First-principles data

amorphous In-Ga-Zn oxide (In:Ga:Zn = 1:3:2), O atom (bonded to 1 In, 1 Ga and 1 Zn; 2.87 Å from the defect) at interstitial H (charge -1; as a hydroxyl; nearest metals Ga at 2.4 Å, Zn at 2.6 Å, In at 2.9 Å, Zn at 3.0 Å and Zn at 3.0 Å)
functional: LAK on r²SCAN geometries
remark: such values missed their lab check; a learned potential made the glass; metals trap two of the electrons, and in HSE06 such forms are almost never as stable as charge +1; includes a lasting rearrangement of the glass
nuclear quadrupole coupling constant C_Q of ¹⁷O: 2.40 MHz

dissociative electron attachment to gas-phase HfH2Cl yielding H⁻ and HfHCl
functional: r²SCAN-D4//ωB97X-D3(BJ)
remark: not checked against measurements
thermodynamic energy threshold E_thr at 0 K: 2.53 eV